Simulation summary

crystal, symmetry, case, functional, remark, result
ScInF6, R-3, "(10-14) surface, ending in 2 F over ScInF2, from the bulk band edges", r²SCAN, -, EA 4.86 eV
Yb3AuIn3Ge2(11-20) slab, "P-62m, no. 189", "terminated by half a layer of In, with In beneath", r²SCAN, -, E_vac − EF 3.85 eV
Cu2MgGeSe4, "I-42m, no. 121", -, r²SCAN, -, Ge–Se nearest-neighbor distance 2.40 angstrom; Cu–Se nearest-neighbor distance 2.41 angstrom; Mg–Se nearest-neighbor distance 2.59 angstrom
Ba4Ti3O10, "Fmm2, no. 42", "Al on the Ti site, multiplicity 8, Wyckoff letter c, fractional position 0, 0.14, 0.49", r²SCAN with HSE06 band edges, -, 300 K emission peak width (FWHM) for capture of a CBM electron by the 0 charge state 0.66 eV
Zr0.25Lu0.75Ge2, "Cmcm, no. 63", randomly substituted solid solution, r²SCAN, -, formation energy -0.60 eV atom⁻¹
CrSn2(010) slab, "Fddd, no. 70", "Sn-terminated, with Cr2Sn2 beneath", r²SCAN, -, E_vac − EF 4.18 eV
Ca4InGe4(30-1) slab, "C2/c, no. 15", "Ca-terminated, with Ge beneath", r²SCAN, -, E_vac − EF 3.55 eV
AgSbO(SeO3)2, "Cmcm, no. 63", -, HSE06, -, theoretical Eg (monolayer) 3.42 eV
Cu2BeSiS4, "I-42m, no. 121", "Cu vacancy, at the chemical potential limit most favorable to the defect", r²SCAN with HSE06 band edges, -, defect formation energy at the valence band maximum (q = 0) 1.07 eV; defect formation energy at the valence band maximum (q = -1) 1.22 eV
CaScO(BO3), "Pnma, no. 62", "(210) slab, terminated by 3 O, with OB beneath, from the bulk band edges", r²SCAN, -, EA 1.23 eV
bixbyite indium oxide, "Ia-3, no. 206", Si-Al pair (Si_{In}–Al_{In}), r²SCAN, -, "ΔE relative to the closest pair (lowest found, q = +1, d = 5.08 Å) 0.40 eV; ΔE relative to the closest pair (lowest found, q = +1, d = 5.13 Å) 0.33 eV"
InGaZnO4, P2/m, "Ga on Zn's site next to a vacancy of O, an ordered alloy", HSE06, -, binding energy Eb (positive if bound) for Ga_{Zn}[1+] + V_{O}[2+] → (Ga_{Zn}-V_{O})[3+] -0.92 eV; binding energy Eb (positive if bound) for Ga_{Zn}[1+] + V_{O}[0] → (Ga_{Zn}-V_{O})[1+] -0.24 eV
SrMg2Bi2, "P-3m1, no. 164", "Li on the Sr site, at the chemical potential limit most favorable to the defect", r²SCAN+rVV10 with HSE06 band edges, -, formation energy (EF = Eg/2) 0.20 eV
HgCd5O6, C2/m, "Cd and Hg on each other's sites, charge: 0", r²SCAN, -, formation energy of a pair of neighbouring anti-site defects 0.00 eV
Ba2MgIn6(10-10) slab, "P-3m1, no. 164", "In-terminated, with Ba beneath", r²SCAN, -, mean of the two principal surface stresses (tension positive) 0.9 N/m
HgBeS2, "I-42d, no. 122", Be self-interstitial, r²SCAN with HSE06 band edges, -, no. of unpaired electrons for defect charge +2 0.00; no. of unpaired electrons for defect charge +1 1; no. of unpaired electrons for defect charge 0 0.00
MgAs4, "P41212, no. 92", "S on the As site, site multiplicity 8, Wyckoff letter b, coordinates 0.02, 0.9, 0.13", r²SCAN with HSE06 band edges, -, emission linewidth at 300 K for hole capture by the 0 charge state 0.37 eV
ZnGaAsS, "R3m, no. 160", "As-on-S antisite defect, at the chemical potential limit most favorable to the defect", r²SCAN with HSE06 band edges, -, defect formation energy at the valence band maximum (q = 0) 0.58 eV; defect formation energy at the valence band maximum (q = -1) 0.63 eV
Y6TeO12, "R-3, no. 148", -, r²SCAN with HSE06 band edges, only lower bounds, p-type doping limit above the VBM 0.97 eV
B-tantalum pentoxide, -, In on the Ta site, r²SCAN with HSE06 band edges, further charges may be stable, "ZPL energy for electron capture by the -1 charge state 3.43 eV; lattice relaxation energy for electron capture by the -1 charge state 1.44 eV; mean phonon energy ħω for electron capture at q = -1 53 meV; lower-bound Huang-Rhys factor for capture of an electron by the defect with charge -1 27.3; configuration-coordinate crossing-point barrier for electron capture by the -1 charge state 0.69 eV; free-to-bound emission peak (radiative electron capture, initial q = -1) 1.99 eV"
barium dodecahydro-closo-dodecaborate(10-10) slab, "P31c, no. 159", "terminated by H (out of BH2), with half a layer of H, BH (out of BH2) and BH beneath, from the bulk band edges", r²SCAN, -, EA 1.66 eV
η-diiron carbide(101) slab, -, "Fe-terminated, with C beneath", r²SCAN, -, mean of the two principal surface stresses (tension positive) 1.8 N/m
magnesium oxide, "Fm-3m, no. 225", vacancy-Ti pair (V_{O}–Ti_{Mg}), HSE06, -, "binding energy Eb (positive if bound) for EF = Ev + Eg/2 -0.25 eV; binding energy Eb (positive if bound) for n-type limit, EF = Ec 0.85 eV; binding energy Eb (positive if bound) for neutral pair from neutral constituents 0.59 eV"
Ga2SiS, "I-42d, no. 122", H interstitial defect, r²SCAN with HSE06 band edges, -, (1+/1−) defect level above the top of the valence band 1.31 eV; (1+/1−) defect level below the bottom of the conduction band 0.81 eV